DFT results

Q: What does r2SCAN meta-GGA give for GaNbO4 in C2/m (+4.5% biaxial strain in the (001) plane, other dimensions held)?
A: The E_strained − E_unstrained is 59.98 meV/atom and the average of the two in-plane principal stresses (tension taken as positive) is 15.04 GPa.

Task: estimate the r²SCAN+D3(BJ) result for Hf₂Sn₃S₂Se₈ in P3m1 ((0001)-plane biaxial strain: +3%).
Answer: E_strained − E_unstrained 18.93 meV/atom and average of the two in-plane principal stresses (tension taken as positive) 3.866 GPa

Task: estimate the DFT (PBEsol) result for CuGaTeS in Cc ((001)-plane biaxial strain: -2%).
Answer: E_strained − E_unstrained 4.853 meV/atom and average of the two in-plane principal stresses (tension taken as positive) -1.751 GPa

Q: What does HSE06 hybrid DFT give for HfScIr2 in P42/mmc (+3.6% uniaxial strain along [100], other dimensions held)?
A: The E_strained − E_unstrained is 10.74 meV/atom and the σ_uniaxial (tensile > 0) is 7.066 GPa.

Q: What does DFT (PBEsol) give for BaSr₃O₃ in Imm2 (+1% biaxial strain in (001), no Poisson relaxation)?
A: The E_strained − E_unstrained is 1.182 meV/atom and the average of the two in-plane principal stresses (tension taken as positive) is 0.836 GPa.

Q: What does rVV10 give for C6H6N2O2Te in P-1 (-2% biaxial strain in the (001) plane)?
A: The E_strained − E_unstrained is 0.496 meV/atom and the average of the two in-plane principal stresses (tension taken as positive) is -0.337 GPa.

Q: What does r2SCAN meta-GGA give for In2Ti2O7 in C2/m (+2% biaxial strain in the (001) plane)?
A: The E_strained − E_unstrained is 6.663 meV/atom and the average of the two in-plane principal stresses (tension taken as positive) is 4.019 GPa.

Q: What does Tersoff (force field) give for SiO2 in Fd-3m (+4.5% uniaxial strain along [111])?
A: The E_strained − E_unstrained is 13.55 meV/atom and the σ_uniaxial (tensile > 0) is 5.437 GPa.

Q: What does PET-OMat-S (machine-learned potential) give for Zr2Co2Li in Immm (-2% uniaxial strain along [010])?
A: The E_strained − E_unstrained is 2.056 meV/atom and the σ_uniaxial (tensile > 0) is -2.139 GPa.

Q: What does r2SCAN meta-GGA give for tetragonal dizinc titanate ((001)-plane biaxial strain: +0.75%)?
A: The E_strained − E_unstrained is 0.712 meV/atom and the average of the two in-plane principal stresses (tension taken as positive) is 1.421 GPa.

Q: What does EAM (force field) give for Fe₂Pt₃Pd₇ in C2/m (shear strain of +5.4% between the [010] and [100] directions)?
A: The E_strained − E_unstrained is 9.625 meV/atom and the σ_shear is 3.997 GPa.

Q: What does SevenNet-0 (machine-learned potential) give for UFeGa₅ in P4/mmm (+3% [110] uniaxial strain)?
A: The E_strained − E_unstrained is 3.690 meV/atom and the σ_uniaxial (tensile > 0) is 2.285 GPa.